When tI16-B<sub>2</sub>CO is calculated with PBEsol, the static permittivity is 12.0.
When monoclinic magnesium metasilicate (MgSiO<sub>3</sub>) in P2<sub>1</sub>/m, #11 is calculated with LDA, the static permittivity is 6.0. Measurements on MgSiO3 (phase not stated) find a static permittivity of 6 (ceramic, at 1 MHz).
When monoclinic rubidium hydrosulfide (RbHS) in P2<sub>1</sub>/m, #11 (biaxially strained by -0.75% in the (010) plane) is calculated with PBEsol, the static permittivity is 6.9.
We ran PBEsol on monoclinic SrCa<sub>5</sub>As<sub>3</sub>At<sub>3</sub> in Cm, #8 (under an applied pressure of 6 GPa) and found that its static permittivity is 11.7.